Q: What does VASP (PBEsol with hybrid band edges) give for GaSb grown in a hydrogen ambient (10^−0.5 bar, 550 °C, anion share 0.65) with Be at a doping level of 10^19.75 cm⁻³ and given a post-growth anneal at 550 °C (remark: in holes, at the solubility limit)?
A: The log10 of the doping limit in cm⁻³ is 19.73.

Task: estimate the r2SCAN+rVV10 result for CaHfIr2 in Cmcm.
Answer: volume per atom 19.0 Å³ per atom

Q: What does r²SCAN give for Ge3Nd2Ni in Imm2 (remark: 4f moments left out)?
A: The net spin moment is 0.00 Bohr magnetons per atom.

Q: What does r²SCAN give for H|Si2Ge1|H with 20×10¹² electrons per cm²?
A: The Stark shift of the band gap is -98 meV and the capacitive effective thickness is 1.67 nm.

Q: What does HSE06+D3 give for F8PbSi in C2/m?
A: The theoretical minimum direct band gap is 4.93 eV, the density is 4.87 g/cc and the E_hull (compound itself excluded from the hull) is 67 meV/atom.

Q: What does r²SCAN give for Al2O6ScY in Pmn2_1?
A: The ΔHf is -3.59 eV atom⁻¹.

Task: estimate the r²SCAN result for HfZr2(30-31) in P-6m2.
Answer: γ_surf 1.97 J m-2

Q: What does r2SCAN+rVV10 give for Br2Ca2MgO2 in P2_1/m?
A: The density is 3.12 g/cc, the E_hull (compound itself excluded from the hull) is 240 meV/atom and the cohesive energy (E_coh) is 4.68 eV atom⁻¹.